First-principles data

The (110) surface of antifluorite Mg<sub>2</sub>C (11.5 Å slab) was studied in DFT (r2SCAN), where its mean distance to the nearest neighbour equals 2.289 Å, its distance between the film's outermost nuclei equals 9.620 Å and its shortest distance between two atoms equals 2.226 Å.
The (100) surface of KNi<sub>2</sub>Sb<sub>2</sub>P<sub>2</sub> in Immm (6.3 Å slab) was studied in DFT (r2SCAN), where its mean distance to the nearest neighbour equals 2.397 Å, its distance between the film's outermost nuclei equals 4.643 Å and its shortest distance between two atoms equals 2.103 Å.
A 2D slab of Nb<sub>2</sub>Se<sub>3</sub> in P3m1 (layer count 3) was studied in r2SCAN+D3(BJ), where its mean distance to the nearest neighbour equals 2.592 Å, its height between the outermost atoms equals 26.56 Å and its mean spacing of the layers equals 9.871 Å.
Within DFT (PBEsol), the (11-20) surface of Pt<sub>3</sub>Ni<sub>5</sub> in R3m (4.0 Å slab) is found to have a mean distance to the nearest neighbour of 2.403 Å, a distance between the film's outermost nuclei of 2.690 Å and a shortest distance between two atoms of 2.206 Å.
The (10-10) surface of NiCuSn<sub>2</sub> in P-3m1 (13.9 Å slab) was studied in DFT (r2SCAN), where its mean distance to the nearest neighbour equals 2.529 Å, its distance between the film's outermost nuclei equals 12.48 Å and its shortest distance between two atoms equals 2.477 Å.
A 2D slab of NbWS<sub>2</sub>Se<sub>2</sub> in C2/m (layer count 2) was studied in r2SCAN+D3(BJ), where its mean distance to the nearest neighbour equals 2.457 Å, its height between the outermost atoms equals 9.748 Å and its mean spacing of the layers equals 6.379 Å.
The (100) surface of GdVO3 in Pnma (8.4 Å film) was studied in DFT (PBEsol) (remark: not the ground state), where its mean distance to the nearest neighbour equals 2.002 Å, its distance between the film's outermost nuclei equals 7.378 Å and its shortest distance between two atoms equals 1.868 Å.
Within DFT (PBEsol), a (110)-oriented film of ordered Hg<sub>0.5</sub>Zn<sub>0.5</sub>S (thickness t ≈ 8 Å (ordered-cell indices), Se substitution at the outermost S sites) is found to have a mean distance to the nearest neighbour of 2.343 Å, a height between the outermost atoms of 6.939 Å and a distance from a replaced site to the nearest atom of the rest of the film of 2.378 Å.
The (100) surface of Cd2Zn3S5 in C2 (13.2 Å film) was studied in hybrid DFT (HSE06), where its mean distance to the nearest neighbour equals 2.334 Å, its distance between the film's outermost nuclei equals 12.70 Å and its shortest distance between two atoms equals 2.156 Å.
The (101) surface of Y<sub>2</sub>Sc<sub>4</sub>Sn<sub>3</sub>O<sub>2</sub> in I4/mmm (8.5 Å slab) was studied in DFT (r2SCAN), where its mean distance to the nearest neighbour equals 2.438 Å, its distance between the film's outermost nuclei equals 7.791 Å and its shortest distance between two atoms equals 2.175 Å.
Within DFT (PBEsol), a (100)-oriented film of TaW<sub>4</sub>Mo<sub>4</sub> (thickness t ≈ 10 Å (ordered-cell indices), Cr substitution at the outermost Mo sites) is found to have a mean distance to the nearest neighbour of 2.640 Å, a height between the outermost atoms of 7.546 Å and a distance from a replaced site to the nearest atom of the rest of the film of 2.621 Å.
The (100) surface of Li<sub>2</sub>BaAs<sub>2</sub> in I4/mmm (11.2 Å slab) was studied in hybrid DFT (HSE06), where its mean distance to the nearest neighbour equals 2.683 Å, its distance between the film's outermost nuclei equals 10.63 Å and its shortest distance between two atoms equals 2.440 Å.
The (010) surface of Sr<sub>3</sub>InAlSi<sub>2</sub> in Imm2 (11.9 Å slab) was studied in DFT (r2SCAN), where its mean distance to the nearest neighbour equals 2.878 Å, its distance between the film's outermost nuclei equals 10.28 Å and its shortest distance between two atoms equals 2.483 Å.
Within DFT (r2SCAN), the (110) surface of Hf<sub>2</sub>RuRh in Fm-3m (9.1 Å slab) is found to have a mean distance to the nearest neighbour of 2.717 Å, a distance between the film's outermost nuclei of 6.976 Å and a shortest distance between two atoms of 2.619 Å.
Within DFT (r2SCAN), the (100) surface of Zr<sub>4</sub>PtCu in I422 (10.0 Å slab) is found to have a mean distance to the nearest neighbour of 2.729 Å, a distance between the film's outermost nuclei of 8.268 Å and a shortest distance between two atoms of 2.640 Å.
Within DFT (r2SCAN), the (110) surface of RuNi<sub>2</sub>Cu<sub>2</sub>Al<sub>5</sub> in P4/mmm (4.2 Å slab) is found to have a mean distance to the nearest neighbour of 2.479 Å, a distance between the film's outermost nuclei of 2.214 Å and a shortest distance between two atoms of 2.405 Å.